Calculated properties

We ran hybrid DFT (HSE06) on Au on Si's site next to interstitial vanadium (V, which isn't a vacancy) in diamond cubic Si (space group Fd-3m) (charge +2, spin 1, about C2v symmetry, nucleus: Au with 4 Si at 2.42 to 2.48 Å and 1 V at 2.75 Å, part of the defect, 2.75 Å from the atom with the most spin) (remark: transition-metal guests' couplings missed their lab check) and found that its smallest-magnitude principal value of the ¹⁹⁷Au hyperfine tensor is -3.93 MHz, its middle-magnitude ¹⁹⁷Au hyperfine A-tensor eigenvalue is 10.3 MHz, its A(¹⁹⁷Au) principal value (largest in magnitude) is 12.3 MHz and its core-polarization contribution to the isotropic ¹⁹⁷Au hyperfine coupling is 0.84 MHz.